Simulation summary

r2SCAN run on CrFe3P4 (Pm) finished: largest spin magnetic moment in an atom-centered sphere = 1.47 μ_B
r²SCAN+U run on Sr2YMn2AlO7 (Ima2) finished: largest spin magnetic moment in an atom-centered sphere = 4.00 μ_B, stabilization energy of the best altermagnetic state over the best competing magnetic state = -0.4 meV per magnetic atom
r²SCAN+U run on CuZnAs2O7 (P21/c) finished: largest spin magnetic moment in an atom-centered sphere = 0.74 μ_B, stabilization energy of the best altermagnetic state over the best competing magnetic state = -0.3 meV per magnetic atom
r2SCAN run on FePt12Sn3 (P4/mmm) finished: largest spin magnetic moment in an atom-centered sphere = 3.69 μ_B
r²SCAN+U run on LiFe2F6 (P42nm) finished: largest spin magnetic moment in an atom-centered sphere = 4.08 μ_B, average spin splitting in the highest 1 eV of occupied states = 0.007 eV, mean spin-splitting energy over the first 1 eV of the unoccupied bands = 0.009 eV, stabilization energy of the best altermagnetic state over the best competing magnetic state = 1.7 meV per magnetic atom
r²SCAN+U run on Li4NiSbO6 (C2) finished: largest spin magnetic moment in an atom-centered sphere = 0.98 μ_B
r²SCAN+rVV10 run on PdUCl6 (C2/m) finished: largest spin magnetic moment in an atom-centered sphere = 1.21 μ_B
r2SCAN run on Y2Co2Te (P63/mmc) finished: largest spin magnetic moment in an atom-centered sphere = 1.66 μ_B, average spin splitting in the highest 1 eV of occupied states = 0.004 eV, mean spin-splitting energy over the first 1 eV of the unoccupied bands = 0.014 eV, maximum spin polarisation of the current = 0.0 %, stabilization energy of the best altermagnetic state over the best competing magnetic state = -1.1 meV per magnetic atom
r²SCAN+U run on K2NpMoO6 (I4/mmm) finished: largest spin magnetic moment in an atom-centered sphere = 1.01 μ_B
r2SCAN run on Y3CrGa3Ge2 (P-62m) finished: largest spin magnetic moment in an atom-centered sphere = 3.20 μ_B
r²SCAN+rVV10 run on Zr4TiTe8 (R-3m) finished: largest spin magnetic moment in an atom-centered sphere = 1.20 μ_B
r2SCAN run on NbMnRh14 (P4/mmm) finished: largest spin magnetic moment in an atom-centered sphere = 3.79 μ_B
r²SCAN+rVV10 run on Sr2MnZrSe5 (Cmc21) finished: largest spin magnetic moment in an atom-centered sphere = 4.11 μ_B, stabilization energy of the best altermagnetic state over the best competing magnetic state = -40 meV per magnetic atom
r2SCAN run on K2BaOsO5 (Immm) finished: largest spin magnetic moment in an atom-centered sphere = 0.73 μ_B
r²SCAN+U run on Ca2MnO4 (Cmce) finished: largest spin magnetic moment in an atom-centered sphere = 2.49 μ_B, average spin splitting in the highest 1 eV of occupied states = 0.028 eV, mean spin-splitting energy over the first 1 eV of the unoccupied bands = 0.020 eV; vs lab value: Ca2MnO4 (K2NiF4 type): ordered moment 2 μB (for Mn, neutron diffraction)
r²SCAN+rVV10 run on K2PuSe3 (C2/m) finished: largest spin magnetic moment in an atom-centered sphere = 4.23 μ_B
r2SCAN run on CrFe7Al4 (P-3m1) finished: largest spin magnetic moment in an atom-centered sphere = 2.61 μ_B
r2SCAN run on Nb2FeCo3 (P63/mmc) finished: largest spin magnetic moment in an atom-centered sphere = 2.73 μ_B, stabilization energy of the best altermagnetic state over the best competing magnetic state = -109 meV per magnetic atom
r²SCAN+rVV10 run on K2UPuSe4 (P2/m) finished: largest spin magnetic moment in an atom-centered sphere = 4.95 μ_B
r2SCAN run on Y6MnGe2S14 (P3) finished: largest spin magnetic moment in an atom-centered sphere = 4.24 μ_B
r2SCAN run on BaCuTe2O7 (Ama2) finished: largest spin magnetic moment in an atom-centered sphere = 0.67 μ_B, stabilization energy of the best altermagnetic state over the best competing magnetic state = -19 meV per magnetic atom
r²SCAN+U run on Fr2KMn2F7 (I4/mmm) finished: largest spin magnetic moment in an atom-centered sphere = 4.21 μ_B
r²SCAN+U run on KFeCl2F (P4/mmm) finished: largest spin magnetic moment in an atom-centered sphere = 3.38 μ_B
r²SCAN+rVV10 run on FrZnCmTe3 (Cmcm) finished: largest spin magnetic moment in an atom-centered sphere = 6.81 μ_B, stabilization energy of the best altermagnetic state over the best competing magnetic state = -3.9 meV per magnetic atom
r2SCAN run on FeRh5In4 (P4/mmm) finished: largest spin magnetic moment in an atom-centered sphere = 3.48 μ_B
r2SCAN run on HfZr2Mn9 (P3m1) finished: largest spin magnetic moment in an atom-centered sphere = 4.04 μ_B
r2SCAN run on Ti3TaFe (C2/m) finished: largest spin magnetic moment in an atom-centered sphere = 1.25 μ_B
r2SCAN run on hexagonal perovskite NaBa3Ru2O9 finished: largest spin magnetic moment in an atom-centered sphere = 1.17 μ_B, stabilization energy of the best altermagnetic state over the best competing magnetic state = -52 meV per magnetic atom
r2SCAN run on YFeGa5 (P4/mmm) finished: largest spin magnetic moment in an atom-centered sphere = 2.08 μ_B
r2SCAN run on AuVSe2 (P63/mmc) finished: largest spin magnetic moment in an atom-centered sphere = 1.52 μ_B
r2SCAN run on Fe8RuS8 (Fm-3m) finished: largest spin magnetic moment in an atom-centered sphere = 2.93 μ_B, stabilization energy of the best altermagnetic state over the best competing magnetic state = -39 meV per magnetic atom
r2SCAN run on WCr4Pt (F-43m) finished: largest spin magnetic moment in an atom-centered sphere = 0.61 μ_B, average spin splitting in the highest 1 eV of occupied states = 0.123 eV, mean spin-splitting energy over the first 1 eV of the unoccupied bands = 0.14 eV, maximum spin polarisation of the current = 18 %